Calculated properties

We ran r²SCAN on C substituting for Si at the (103)[010] symmetric tilt grain boundary in C11b WSi2 (one solute atom per 1.00 nm²) (remark: not checked against measurements; the solute relaxes over 1 Å off that site) and found that its E_seg at the most stable segregation site, relative to a substitutional site in bulk WSi2 (negative if bound) is -1.34 eV. We ran RPBE on Mn substituting for W at the coincidence interface of tetragonal WSi2(110) with Ti-terminated TiN(111) (one solute atom per 0.71 nm², matched at 4:9 surface cells, rotated by 0.2°, TiN strained by 1.2% and 0.4%) (remark: not checked against measurements; an idealized interface, with no sites tried inside the TiN) and found that its E_seg at the most stable segregation site, relative to a substitutional site in bulk WSi2 (negative if bound) is -0.72 eV.